Q: What does HSE06 give for CdHgPb2S3Se (R3m, rhombohedral) (m/n superlattice, m = 2, n = 2)?
A: The calculated bandgap is 0.8 eV.

Task: estimate the LDA result for a sheet of Mg2Ga2S5 (two layers, parallel, S over Ga).
Answer: electron affinity 4.4 eV

Task: estimate the r2SCAN result for CuGaHg2S2Se2 (Fmm2, orthorhombic) (m/n superlattice, m = 1, n = 1).
Answer: ρ_calc 6.609 g/cm³, mean nearest-neighbour distance 2.407 angstrom, lattice parameter along the a axis 7.969 angstrom, lattice parameter b 8.117 angstrom, c 11.75 angstrom and mean Se–neighbor distance (4 nearest neighbors) 2.548 angstrom

Q: What does PET-OMAD-S (machine-learned potential) give for La2MgN2 (I4/mmm, tetragonal)?
A: The atomic volume is 19 Å^3/atom.

Task: estimate the sX-LDA result for a 2D sheet of At2Sn.
Answer: IP 6.2 eV

Q: What does HSE06 give for GaReSi (P4/nmm, tetragonal)?
A: The atomic volume is 14 Å^3/atom.

Q: What does PBEsol give for AlCoMn2 (F-43m, cubic) (remark: doubtful: two programs disagree under PBEsol)?
A: The optical constant n at 589 nm is 5.146 and the absorption index k at 589 nm is 5.226.

Task: estimate the r²SCAN+D3(BJ)-ATM result for Au2InSn (P-3m1, trigonal) (m/n superlattice, m = 2, n = 2).
Answer: calculated bandgap 0.0 eV

Task: estimate the rVV10 result for a 2D sheet of ClCrS (180°-twisted bilayer, Cl-on-Cr stacking).
Answer: calculated bandgap 1.0 eV

Task: estimate the rSCAN result for AgIr2PtW4 (Pmm2, orthorhombic).
Answer: N(E) within ~0.4 eV of E_F 0.515 states/eV per atom

Task: estimate the LDA result for FeMgPd2 (Pmmm, orthorhombic) (remark: not the ground state).
Answer: ΔH_f -0.3 eV atom⁻¹

Q: What does PBEsol give for AlO4V (Fd-3m, cubic)?
A: The CBM effective mass is 2.76 mₑ.

Task: estimate the SevenNet-l3i5 (machine-learned potential) result for B19 AuTi martensite.
Answer: ΔH_f -0.4 eV atom⁻¹

Q: What does HSE06 give for CuHfPdRu (P4/mmm, tetragonal) (m/n superlattice, m = 1, n = 1)?
A: The calculated bandgap is 0.0 eV.

Task: estimate the r2SCAN result for NTaW (P4/nmm, tetragonal).
Answer: atomic volume 12 Å^3/atom

Q: What does PET-OMat-S (machine-learned potential) give for Au2NiSr (R3m, rhombohedral)?
A: The atomic volume is 23 Å^3/atom.

Q: What does PBEsol give for BaEuGeSi3Zn4 (Cm, monoclinic) (m/n superlattice, m = 2, n = 2)?
A: The ΔH_f is -0.4 eV atom⁻¹.

Q: What does HISS give for a sheet of BSe?
A: The electron affinity is 2.5 eV.

Task: estimate the HSE06 result for Hf2Rh3RuZr2 (Amm2, orthorhombic) (m/n superlattice, m = 1, n = 1).
Answer: N(E) within ~0.4 eV of E_F 0.325 states/eV per atom

Task: estimate the r2SCAN result for Au2Li2SSe (Amm2, orthorhombic) (m/n superlattice, m = 1, n = 1).
Answer: harmonic average of the effective mass of holes over crystal directions 0.443 mₑ

Q: What does LDA give for CMgZn (F-43m, cubic) (m/n superlattice, m = 1, n = 1)?
A: The CBM effective mass is 0.32 mₑ.

Task: estimate the PBEsol+DMFT result for Co2Ge2MoPd (P4mm, tetragonal).
Answer: largest paramagnetic-state d-shell local moment at long times 0.261 μ_B, largest instantaneous d-shell moment m_inst 1.808 μ_B and mass enhancement m*/m 1.392

Q: What does r2SCAN give for CuInSSe (P-4, tetragonal) (m/n superlattice, m = 2, n = 2)?
A: The ρ_calc is 5.263 g/cm³, the mean nearest-neighbour distance is 2.391 angstrom, the lattice parameter along the a axis is 5.661 angstrom, the c is 11.40 angstrom, the mean Se–neighbor distance (4 nearest neighbors) is 2.517 angstrom and the mean S–neighbor distance (4 nearest neighbors) is 2.408 angstrom.

Q: What does MACE-MPA-0 (machine-learned potential) give for Hg2Pb2S3Se (R3m, rhombohedral)?
A: The atomic volume is 25 Å^3/atom.